Calculated properties

When the aqueous reaction H2O2 + [Si(OH)3(OIn(OH)3)]⁻ → [In(OH)3(OOH)]⁻ + Si(OH)4 (1 molar in pure water, molecules treated as undissociated, explicit solvent omitted) is calculated with r2SCAN-D4/SMD//B3LYP-D4 (remark: checked against only a few measurements), the Gibbs free energy change for the reaction at 25 °C is 22.3 kJ/mol.
When the aqueous reaction H2O + SiF2(OH)(OSiF3) → SiF3(OH) + SiF2(OH)2 (undissociated molecules at 1 mol/L in pure water, no explicit solvent) is calculated with ωB97M-V/C-PCM//B3LYP-D4 (remark: checked against only a few measurements), the Gibbs free energy change for the reaction at 25 °C is -10.4 kJ/mol.
When the aqueous reaction Si(OH)3(NH2) + H2O → NH3 + Si(OH)4 (undissociated molecules at 1 mol/L in pure water, no explicit solvent) is calculated with PBE0-D3(BJ)/SMD//B3LYP-D4 (remark: checked against only a few measurements), the Gibbs free energy change for the reaction at 25 °C is -42.2 kJ/mol.
We ran DLPNO-CCSD(T)/CBS//B3LYP-D4 plus ωB97M-V/SMD solvation on the aqueous reaction with reactants H2O and SiH(SiH3)3 and products Si(OH)(SiH3)3 and H2 (1 molar in pure water, molecules treated as undissociated, explicit solvent omitted) (remark: checked against only a few measurements) and found that its Gibbs free energy change for the reaction at 25 °C is -31.4 kJ/mol.
We ran r2SCAN-D4/SMD//B3LYP-D4 on the aqueous reaction with reactants SiF(CH3)2(OSiH3) and HF and products SiF2(CH3)2 and SiH3(OH) (1 molar in pure water, molecules treated as undissociated, explicit solvent omitted) (remark: checked against only a few measurements; the continuum hydrates HF too weakly) and found that its Gibbs free energy change for the reaction at 25 °C is -34.8 kJ/mol.
We ran LC-ωPBE-D3(BJ)/SMD//B3LYP-D4 on the aqueous reaction HF + GeH(GeH3)(SiH3)2 → GeHF(GeH3)(SiH3) + SiH4 (undissociated molecules at 1 mol/L in pure water, no explicit solvent) (remark: checked against only a few measurements; the continuum hydrates HF too weakly) and found that its Gibbs free energy change for the reaction at 25 °C is -17.7 kJ/mol.
When the aqueous reaction with reactants SiF3(OSiH3) and NH2OH and products SiF3(ONH2) and SiH3(OH) (1 molar in pure water, molecules treated as undissociated, explicit solvent omitted) is calculated with PBE0-D3(BJ)/SMD//B3LYP-D4 (remark: checked against only a few measurements), the Gibbs free energy change for the reaction at 25 °C is 21.8 kJ/mol.
We ran r2SCAN-D4/SMD//B3LYP-D4 on the aqueous substitution reaction between H2SO4 and W(O)2(OH)(OW(O)2(OH)) yielding W(O)2(OH)(OS(O)2(OH)) and W(O)2(OH)2 (1 molar in pure water, molecules treated as undissociated, explicit solvent omitted) (remark: checked against only a few measurements) and found that its Gibbs free energy change for the reaction at 25 °C is 27.9 kJ/mol.
When the aq. reaction forming Ge(OH)3(OOH) plus Ge(OH)4 from H2O2 plus Ge(OH)3(OGe(OH)3) (1 molar in pure water, molecules treated as undissociated, explicit solvent omitted) is calculated with LC-ωPBE-D3(BJ)/SMD//B3LYP-D4 (remark: checked against only a few measurements), the Gibbs free energy change for the reaction at 25 °C is 16.6 kJ/mol.
When the aqueous substitution reaction between H3PO4 and SiF3(OGe(OH)3) yielding SiF3(OP(O)(OH)2) and Ge(OH)4 (1 molar in pure water, molecules treated as undissociated, explicit solvent omitted) is calculated with DLPNO-CCSD(T)/CBS//B3LYP-D4 plus ωB97M-V/SMD solvation (remark: checked against only a few measurements), the Gibbs free energy change for the reaction at 25 °C is 19.0 kJ/mol.
When the aqueous reaction with reactants HF and Si(OH)(SiH3)3 and products SiF(OH)(SiH3)2 and SiH4 (1 molar in pure water, molecules treated as undissociated, explicit solvent omitted) is calculated with ωB97M-V/C-PCM//B3LYP-D4 (remark: checked against only a few measurements), the Gibbs free energy change for the reaction at 25 °C is -134.7 kJ/mol.
When HBr + Ga(OH)2(OGa(OH)2(H2O))(H2O) → GaBr(OH)2(H2O) + Ga(OH)3(H2O) in aqueous solution (1 molar in pure water, molecules treated as undissociated, explicit solvent omitted) is calculated with ωB97M-V/C-PCM//B3LYP-D4 (remark: checked against only a few measurements), the Gibbs free energy change for the reaction at 25 °C is -24.1 kJ/mol.
We ran ωB97M-V/SMD//B3LYP-D4 on the aqueous reaction with reactants Si(NH2)3(NHBH2) and H2O and products BH2(NH2) and Si(OH)(NH2)3 (1 molar in pure water, molecules treated as undissociated, explicit solvent omitted) (remark: checked against only a few measurements) and found that its Gibbs free energy change for the reaction at 25 °C is -57.4 kJ/mol and its electronic reaction energy ΔE is -46.2 kJ/mol.
When the aqueous reaction Si(CH3)3(NHSiH3) + H3PO4 → Si(CH3)3(OP(O)(OH)2) + SiH3(NH2) (undissociated molecules at 1 mol/L in pure water, no explicit solvent) is calculated with ωB97M-V/SMD//B3LYP-D4 (remark: checked against only a few measurements), the Gibbs free energy change for the reaction at 25 °C is -49.4 kJ/mol and the electronic reaction energy ΔE is -53.8 kJ/mol.
When the reaction Ta(O)(OH)2(OTa(O)(OH)2) + H2O = 2 Ta(O)(OH)3 in aqueous medium (1 molar in pure water, molecules treated as undissociated, explicit solvent omitted) is calculated with LC-ωPBE-D3(BJ)/SMD//B3LYP-D4 (remark: checked against only a few measurements), the Gibbs free energy change for the reaction at 25 °C is 6.6 kJ/mol.
We ran DLPNO-CCSD(T)/CBS//B3LYP-D4 plus ωB97M-V/SMD solvation on the aqueous reaction H2SO4 + Ga(OH)2(NHGa(OH)2(H2O))(H2O) → S(O)2(OH)(OGa(OH)2(H2O)) + Ga(OH)2(NH2)(H2O) (1 molar in pure water, molecules treated as undissociated, explicit solvent omitted) (remark: checked against only a few measurements) and found that its Gibbs free energy change for the reaction at 25 °C is -66.4 kJ/mol.
We ran PBE0-D3(BJ)/SMD//B3LYP-D4 on the aqueous reaction with reactants H2O and SiH(GeH3)2(SiH3) and products SiH(OH)(GeH3)(SiH3) and GeH4 (1 molar in pure water, molecules treated as undissociated, explicit solvent omitted) (remark: checked against only a few measurements) and found that its Gibbs free energy change for the reaction at 25 °C is -30.6 kJ/mol.
We ran PBE0-D3(BJ)/SMD//B3LYP-D4 on the aqueous reaction with reactants H2O2 and SiF(OH)3 and products HF and Si(OH)3(OOH) (1 molar in pure water, molecules treated as undissociated, explicit solvent omitted) (remark: checked against only a few measurements; the continuum hydrates HF too weakly) and found that its Gibbs free energy change for the reaction at 25 °C is 58.0 kJ/mol.
We ran PBE0-D3(BJ)/SMD//B3LYP-D4 on the aqueous reaction H2O + Si(OH)3(OSi(OH)2(OSi(OH)3)) → Si(OH)4 + Si(OH)3(OSi(OH)3) (undissociated molecules at 1 mol/L in pure water, no explicit solvent) (remark: checked against only a few measurements) and found that its Gibbs free energy change for the reaction at 25 °C is 9.4 kJ/mol.
When the formation of P(O)(OH)2(OGa(OH)2(H2O)) and AsH3 from H3PO4 and Ga(OH)2(AsH2)(H2O) in water (1 molar in pure water, molecules treated as undissociated, explicit solvent omitted) is calculated with DLPNO-CCSD(T)/CBS//B3LYP-D4 plus ωB97M-V/SMD solvation (remark: checked against only a few measurements), the Gibbs free energy change for the reaction at 25 °C is -36.9 kJ/mol.
When the aqueous reaction H3PO4 + H4O4Si2 (SMILES O[Si]1(O)O[SiH2]O1) → Si(OH)2(OSiH2OH)(OP(O)(OH)2) (1 molar in pure water, molecules treated as undissociated, explicit solvent omitted) is calculated with DLPNO-CCSD(T)/CBS//B3LYP-D4 plus ωB97M-V/SMD solvation (remark: checked against only a few measurements), the Gibbs free energy change for the reaction at 25 °C is -84.5 kJ/mol.
We ran PBE0-D3(BJ)/SMD//B3LYP-D4 on the aqueous reaction HF + Si(OH)3(OGe(OH)3) → Si(OH)4 + GeF(OH)3 (undissociated molecules at 1 mol/L in pure water, no explicit solvent) (remark: checked against only a few measurements; the continuum hydrates HF too weakly) and found that its Gibbs free energy change for the reaction at 25 °C is -24.8 kJ/mol.
We ran ωB97M-V/SMD//B3LYP-D4 on the aqueous reaction with reactants CH3C(O)OOH and GeH3(GeH3) and products CH3COOH and GeH3(OGeH3) (1 molar in pure water, molecules treated as undissociated, explicit solvent omitted) (remark: checked against only a few measurements) and found that its Gibbs free energy change for the reaction at 25 °C is -350.0 kJ/mol and its electronic reaction energy ΔE is -354.0 kJ/mol.
When the aqueous reaction H2O + [Si(OH)3(OGa(OH)3)]⁻ → Si(OH)4 + [Ga(OH)4]⁻ (1 molar in pure water, molecules treated as undissociated, explicit solvent omitted) is calculated with r2SCAN-D4/SMD//B3LYP-D4 (remark: checked against only a few measurements), the Gibbs free energy change for the reaction at 25 °C is 20.0 kJ/mol.
We ran LC-ωPBE-D3(BJ)/SMD//B3LYP-D4 on the aqueous reaction with reactants H2O2 and GeH(OH)2(GeH3) and products H2O and Ge(OH)3(GeH3) (1 molar in pure water, molecules treated as undissociated, explicit solvent omitted) (remark: checked against only a few measurements) and found that its Gibbs free energy change for the reaction at 25 °C is -384.0 kJ/mol.
When the reaction of H3PO4 with SiCl(OH)2(NHSiH3) in aqueous solution to form SiH3(NH2) and SiCl(OH)2(OP(O)(OH)2) (1 molar in pure water, molecules treated as undissociated, explicit solvent omitted) is calculated with r2SCAN-D4/SMD//B3LYP-D4 (remark: checked against only a few measurements), the Gibbs free energy change for the reaction at 25 °C is -22.3 kJ/mol.
We ran PBE0-D3(BJ)/SMD//B3LYP-D4 on the aqueous reaction with reactants HCl and GeF(OH)2(OSiH3) and products SiH3(OH) and GeFCl(OH)2 (1 molar in pure water, molecules treated as undissociated, explicit solvent omitted) (remark: checked against only a few measurements) and found that its Gibbs free energy change for the reaction at 25 °C is -29.5 kJ/mol.
We ran r2SCAN-D4/SMD//B3LYP-D4 on the aq. reaction forming Ti(OH)3(OOH) plus Si(OH)4 from H2O2 plus Ti(OH)3(OSi(OH)3) (1 molar in pure water, molecules treated as undissociated, explicit solvent omitted) (remark: checked against only a few measurements) and found that its Gibbs free energy change for the reaction at 25 °C is -6.1 kJ/mol.
We ran DLPNO-CCSD(T)/CBS//B3LYP-D4 plus ωB97M-V/SMD solvation on the formation of SiF3(OP(O)(OH)2) and SiH3(OH) from SiF3(OSiH3) and H3PO4 in water (1 molar in pure water, molecules treated as undissociated, explicit solvent omitted) (remark: checked against only a few measurements) and found that its Gibbs free energy change for the reaction at 25 °C is 26.6 kJ/mol.
We ran DLPNO-CCSD(T)/CBS//B3LYP-D4 plus ωB97M-V/SMD solvation on the aqueous reaction HF + Ge(OH)3(SiH3) → GeF(OH)3 + SiH4 (undissociated molecules at 1 mol/L in pure water, no explicit solvent) (remark: checked against only a few measurements; the continuum hydrates HF too weakly) and found that its Gibbs free energy change for the reaction at 25 °C is -46.5 kJ/mol.
We ran ωB97M-V/C-PCM//B3LYP-D4 on the aqueous reaction H2O2 + Te(GeH3)(GeH2OH) → H2O + Te(GeH3)(OGeH2OH) (undissociated molecules at 1 mol/L in pure water, no explicit solvent) (remark: checked against only a few measurements) and found that its Gibbs free energy change for the reaction at 25 °C is -223.9 kJ/mol.
When the reaction of Si(NH2)(NHSiH3)3 with H3PO4 in aqueous solution to form SiH3(NH2) and Si(NH2)(NHSiH3)2(OP(O)(OH)2) (1 molar in pure water, molecules treated as undissociated, explicit solvent omitted) is calculated with DLPNO-CCSD(T)/CBS//B3LYP-D4 plus ωB97M-V/SMD solvation (remark: checked against only a few measurements), the Gibbs free energy change for the reaction at 25 °C is -60.9 kJ/mol.